First-principles data

## Ca1 Cu3 F12 Li4 (space group Im3̄)
r²SCAN+U results
magnetization M: 0.15 μB per atom

## Gd2Ag (space group I4/mmm)
DFT-r2SCAN results
magnetization M: 5.35 μB per atom